According to WC, tetragonal NbRu3 (I4/mmm, No. 139) has a DOS within ~0.2 eV of EF of 1.074 states/eV per atom and an average Fermi velocity of 4.417 10⁵ m/s.
At the LDA level, Ni4Au (R-3m) (at 8 GPa) shows a DOS within ~0.2 eV of EF of 1.587 states/eV per atom, an electron spin polarization in an energy window around EF of -74.99 % and a maximum local spin moment of 0.619 μ_B.